DFT results

bare (100) face of TiN, reaction Mo(cht)(CO)3 → Mo(cht)(CO)2* + CO* (Mo(cht)(CO)3 = tricarbonyl(cycloheptatriene)molybdenum) at a full inhibitor layer of trimethoxy(propyl)silane (bound by Si(nPr)(OMe)3 → SiC5H13O2* + CH3O*; 1.7 per nm²), supercell area of 1.78 nm² | rev-vdW-DF2//r2SCAN+rVV10 (remark: not checked against measurements) | ΔE, separated reactants → adsorbed products 0.29 eV
amorphous MoO3 with 4.1 OH per nm² (a model of molybdenum's native oxide), reaction O-H* + MoCl5 → O-MoCl4* + HCl at a full inhibitor layer of pyridine (bound by pyridine → C5H4N* + H*; 2.0 per nm²), less one molecule per cell,, 1.46 nm² cell | optB88-vdW//r2SCAN+rVV10 (remark: not checked against measurements; a structure isn't fully relaxed; one patch of a glass that a learned potential made) | overall reaction energy, separated reactants to separated products -1.08 eV
clean Cu(111), reaction Ta(NtBu)(NMe2)3 → Ta(NtBu)(NMe2)2* + NMe2* (Ta(NtBu)(NMe2)3 = (tert-butylimido)tris(dimethylamido)tantalum) at a full inhibitor layer of butanethiol (bound by BuSH → C4H9S* + ½ H2; 6.1 per nm²), supercell area of 1.48 nm² | optB88-vdW//r2SCAN+rVV10 (remark: not checked against measurements; a product has no bond to the surface, and might desorb; a surface atom is drawn up, over an unknown barrier; includes a rearrangement of the surface) | ΔE, separated reactants → adsorbed products 0.68 eV
amorphous Si3N4 with 4.3 F and 4.3 NH per nm², reaction Ru(EtCp)2 → Ru(EtCp)* + EtCp* (opening one of the surface's Si-N bonds; Ru(EtCp)2 = bis(ethylcyclopentadienyl)ruthenium), 1.16 nm² cell | rev-vdW-DF2//r2SCAN+rVV10 (remark: not checked against measurements; its edge-sharing tetrahedra may be unusually reactive; one patch of a glass that a learned potential made; the slab has a lower form) | ΔE, separated reactants → adsorbed products 1.79 eV
amorphous SiO2 with 4.1 Si-CH3 groups/nm², reaction Ru(PhEt)(Et-chd) → Ru(PhEt)* + Et-chd (Ru(PhEt)(Et-chd) = (1-ethyl-1,4-cyclohexadiene)(ethylbenzene)ruthenium), supercell area of 1.45 nm² | ωB97M-V//r2SCAN+rVV10 (remark: not checked against measurements; may include the release of crowding strain; one patch of a glass that a learned potential made; the slab may have a lower form) | overall reaction energy, separated reactants to separated products 2.14 eV
bare (100) face of TiC, reaction Hf(NMe2)4 → C8H23HfN4* + H* (by C-H scission; Hf(NMe2)4 = tetrakis(dimethylamido)hafnium) at a full inhibitor layer of butanethiol (bound by BuSH → C4H9S* + H*; 2.5 per nm²), supercell area of 1.21 nm² | r2SCAN+rVV10 (remark: not checked against measurements) | ΔE, separated reactants → adsorbed products 0.03 eV
hydroxylated monoclinic HfO2(-111) surface with 2.3 terminal and 2.3 bridging OH groups per nm², reaction OH* + BuSH → SBu* + H2O (BuSH = butanethiol), supercell area of 1.31 nm² | ωB97M-V//r2SCAN+rVV10 (remark: not checked against measurements) | ΔE, separated reactants → adsorbed products -1.15 eV | overall reaction energy, separated reactants to separated products -0.10 eV | energy cost of desorbing the volatile by-product 1.05 eV
disordered RuO2 layer on Ru(0001), with 3.8 OH per nm² (a model of ruthenium's native oxide), reaction O-H* + CoCp2 → O-Co(C5H5)* + CpH (CoCp2 = bis(cyclopentadienyl)cobalt), 1.57 nm² cell | r2SCAN+rVV10 (remark: not checked against measurements; one patch of a glass that a learned potential made) | ΔE, separated reactants → adsorbed products -0.31 eV | overall reaction energy, separated reactants to separated products 0.91 eV | overall energy change from isolated reactants to isolated products (with annealing of the surface) 0.09 eV | energy cost of desorbing the volatile by-product 1.22 eV
bare Ru(10-10), reaction MoO2Cl2 → MoO2Cl* + Cl* at a full inhibitor layer of aniline (bound by aniline → C6H6N* + ½ H2; 3.3 per nm²), 0.92 nm² cell | optB88-vdW//r2SCAN+rVV10 (remark: not checked against measurements; its electronic state is in doubt; r2SCAN+rVV10's magnetism here may be an artefact; the inhibitors move aside, over an unknown barrier) | ΔE, separated reactants → adsorbed products -0.53 eV
O-MoOF3*-bearing hydroxylated monoclinic ZrO2(-111) (4.5 bridging OH per nm²), from O-H* + MoOF4 → O-MoOF3* + HF, reaction MoOF3* + H2 → MoHOF2* + HF, supercell area of 1.33 nm² | r2SCAN+rVV10 (remark: not checked against measurements) | ΔE, separated reactants → adsorbed products 1.05 eV | overall reaction energy, separated reactants to separated products 1.54 eV | energy cost of desorbing the volatile by-product 0.48 eV
Cu2O(100) terminated by 5.6 bridging OH per nm² (native Cu oxide model) with the chemisorbed product of MoF6 at O-H*, namely O-MoF5*, after HF is eliminated, reaction MoF5* + H2 → MoHF4* + HF, supercell area of 1.43 nm² | rev-vdW-DF2//r2SCAN+rVV10 (remark: not checked against measurements; the precursor's own reaction is doubtful) | ΔE, separated reactants → adsorbed products 1.06 eV
OH-terminated wurtzite ZnO(0001) with a bridging hydroxyl density of 5.6 nm⁻², reaction MoCl5 → MoCl4* + Cl* at a full inhibitor layer of aniline (bound by aniline + OH* → C6H6N* + H2O; 4.9 per nm²), less one molecule per cell,, supercell area of 1.44 nm² | optB88-vdW//r2SCAN+rVV10 (remark: not checked against measurements; in the adsorbed product the ligand only bridges to the surface; other bonds change too; the inhibitors move aside, over an unknown barrier; the polar slab has an unscreened field) | ΔE, separated reactants → adsorbed products -1.04 eV
hydroxyl-covered hexagonal La2O3(0001) (OH coverage 10.0 nm⁻²), reaction O-H* + RuO4 → O-RuO3(OH)*, supercell area of 1.20 nm² | rev-vdW-DF2//r2SCAN+rVV10 (remark: not checked against measurements; the slab has a lower form; the surface has many forms, and lower ones may exist) | ΔE, separated reactants → adsorbed products, annealed surface -0.51 eV
clean Mo(110), reaction C4H9S* → C4H9* + S* at a full inhibitor layer of butanethiol (bound by BuSH → C4H9S* + ½ H2; 5.9 per nm²), supercell area of 1.54 nm² | RPBE//r2SCAN+rVV10 (remark: r2SCAN+rVV10 missed its lab check on layers' densities and losses; the products may lie far above their lowest places) | E_rxn, adsorbed final state 0.16 eV
AlN(0001), with NH2 on three in four of the top Al atoms and NH3 on the rest, carrying the product of N-H* + MoCp2H2 → N-MoH2(C5H5)* + CpH, reaction MoH2(C5H5)* + H2 → MoH3* + CpH, supercell area of 1.00 nm² | rev-vdW-DF2//r2SCAN+rVV10 (remark: not checked against measurements; the polar slab has an unscreened field; the precursor's own reaction is doubtful) | ΔE, separated reactants → adsorbed products -0.10 eV | overall reaction energy, separated reactants to separated products 2.49 eV | energy cost of desorbing the volatile by-product 2.59 eV
amorphous WO3 with 4.1 OH per nm² (a model of tungsten's native oxide), carrying the product of Ru(PhEt)(Et-chd) → Ru(PhEt)* + Et-chd, reaction Ru(PhEt)* + H2 → Ru(H2)* + PhEt, supercell area of 1.46 nm² | rev-vdW-DF2//r2SCAN+rVV10 (remark: not checked against measurements; its electronic state is in doubt; one patch of a glass that a learned potential made; the precursor's own reaction is doubtful) | overall reaction energy, separated reactants to separated products 2.17 eV
Si(100)-(2×1), with one H on each dimer atom, reaction Si-H* + MoO2(acac)2 → Si-MoO2(acac)* + Hacac (MoO2(acac)2 = bis(acetylacetonato)dioxomolybdenum), 2.36 nm² cell | ωB97M-V//r2SCAN+rVV10 (remark: not checked against measurements) | ΔE, separated reactants → adsorbed products 0.16 eV | overall reaction energy, separated reactants to separated products 0.87 eV | energy cost of desorbing the volatile by-product 0.71 eV
bare (110) face of NiAl, reaction [C4H9S]* + MoCl5 → Cl* + [C4H9S]MoCl4 at a full inhibitor layer of butanethiol (bound by BuSH → C4H9S* + ½ H2; 6.5 per nm²), less one molecule per cell,, supercell area of 0.92 nm² | rev-vdW-DF2//r2SCAN+rVV10 (remark: not checked against measurements; the reference layer relaxed to a lower form) | overall reaction energy, separated reactants to separated products -0.50 eV
native oxide of Co metal (wurtzite CoO(0001) model, 5.7 bridging OH groups per nm²), reaction O-H* + MoO2Cl2 → O-MoO2Cl* + HCl at a full inhibitor layer of butylphosphonic acid (bound by BuPO3H2 → PC4H10O3* + H*; 2.8 per nm²), supercell area of 1.40 nm² | HSE06-D3(BJ)//r2SCAN+rVV10 (remark: not checked against measurements; other bonds change too) | ΔE, separated reactants → adsorbed products -0.51 eV | overall reaction energy, separated reactants to separated products -0.07 eV
clean W(110), reaction HfCl4 → HfCl3* + Cl* at a full inhibitor layer of 1-octanethiol (bound by OctSH → C8H17S* + ½ H2; 6.1 per nm²), supercell area of 1.48 nm² | r2SCAN+rVV10 (remark: not checked against measurements) | ΔE, separated reactants → adsorbed products 2.38 eV
Si0.5Ge0.5(100) with OH on the Si end and H on the Ge end of each dimer, placed on alternate sides of the row, reaction MoO2Cl2 → MoOCl2(H)* + O* (in which the surface's Si-Ge bond parts, with what it took from the surface in brackets) at a full inhibitor layer of (dimethylamino)trimethylsilane (bound by SiMe3(NMe2) + H* → SiC3H9* + C2H7N; 3.3 per nm²), supercell area of 1.22 nm² | r2SCAN+rVV10 (remark: not checked against measurements; one random arrangement of the alloy; other bonds change too) | ΔE, separated reactants → adsorbed products 0.18 eV
bare cubic TaN(100), distorted, reaction HfCp(NMe2)3 → C11H22HfN3* + H* (by C-H scission, on the surface's metal atoms; HfCp(NMe2)3 = (cyclopentadienyl)tris(dimethylamido)hafnium), 1.54 nm² cell | RPBE//r2SCAN+rVV10 (remark: not checked against measurements; a structure isn't fully relaxed; its electronic state is in doubt; the ideal slab's distortion is peculiar to this cell) | ΔE, separated reactants → adsorbed products -0.03 eV
amorphous Ta2O5 with 4.7 OH per nm², carrying the product of O-H* + MoOCl4 → O-MoOCl3* + HCl, reaction MoOCl3* + H2 → MoHOCl2* + HCl, 1.27 nm² cell | HSE06-D3(BJ)//r2SCAN+rVV10 (remark: not checked against measurements; one patch of a glass that a learned potential made; the precursor's own reaction is doubtful; the slab has a lower form) | ΔE, separated reactants → adsorbed products 0.42 eV | overall reaction energy, separated reactants to separated products 0.86 eV | energy cost of desorbing the volatile by-product 0.44 eV
Ge(100) (2×1) reconstructed surface with every dimer atom capped by one H, reaction Mo(CO)6 → Mo(CO)5* + CO, supercell area of 1.28 nm² | r2SCAN+rVV10 (remark: not checked against measurements) | ΔE, separated reactants → adsorbed products 0.47 eV | overall reaction energy, separated reactants to separated products 0.52 eV | energy cost of desorbing the volatile by-product 0.05 eV
clean Pt(111), reaction Hf(MeCp)2Me(OMe) → Hf(MeCp)2(OMe)* + Me* (Hf(MeCp)2Me(OMe) = methoxo(methyl)bis(methylcyclopentadienyl)hafnium), supercell area of 1.07 nm² | r2SCAN+rVV10 (remark: not checked against measurements; its electronic state is in doubt) | ΔE, separated reactants → adsorbed products, annealed surface -4.17 eV
clean Rh(111), reaction HfCl4 → HfCl3* + Cl* at a full inhibitor layer of (dimethylamino)trimethylsilane (bound by SiMe3(NMe2) → SiC5H14N* + ½ H2; 2.0 per nm²), supercell area of 0.99 nm² | r2SCAN+rVV10 (remark: not checked against measurements; r2SCAN+rVV10's magnetism here may be an artefact; the inhibitors move aside, over an unknown barrier) | ΔE, separated reactants → adsorbed products -1.47 eV